Simulation summary

According to DFT (r2SCAN), VPbO2 [R-3m] (+1% uniaxial strain along [11-20]) has a largest on-site spin moment of 1.579 μ_B.

At the DFT (r2SCAN) level, TiWS₂Te₂ [P-6m2] (-1% uniaxial strain along [11-20]) shows a largest on-site spin moment of 0.103 μ_B.